Calculations on the F-43m InP host with thallium incorporated at 1.56% of the indium lattice positions (3.1×10²⁰ cm⁻³) (periodic array of neutral dopants, at the undoped r2SCAN+rVV10 lattice, site symmetry -43m) with r2SCAN (remark: not checked against measurements) yield an average Tl nearest-neighbor distance of 2.593 Å, a Tl off-center displacement of 0.00 Å and a mean nearest-neighbour distance at the substitution site in the pristine host of 2.549 Å.